Computed values

Within r²SCAN+rVV10, an unsupported (110) nanosheet of 10 cation layers taken from cubic rock-salt GaN (Fm-3m) (2×2 cell, with 3 H2O taken up on each face per 50 Å² cell) (remark: not checked against measurements; the film's outer layers changed phase) is found to have a mid-film cation–anion polar displacement (in-plane magnitude) of 0.068 Å and a size of the out-of-plane polar shift between the cation and anion sublattices in the middle of the film of 0.000 Å.
the gas-phase formation of Al(OH)₃ and HF from Al(OH)₂F and H₂O by protonolysis was studied in r²SCAN-D4//ωB97X-D3(BJ), where its enthalpy of reaction at 298 K equals 46.5 kJ/mol.